DFT results

We ran r2SCAN meta-GGA on the (11-20) surface plane of SnPdAg2 (P-6m2) (7.5 Å thick) and found that its work function is 4.43 eV.